Computed values

ordered AlAs0.75Sb0.25 (space group Cm), +4.5% biaxial strain in the (010) plane
functional: GW (G0W0@PBE)
calculated bandgap energy: 1.14 eV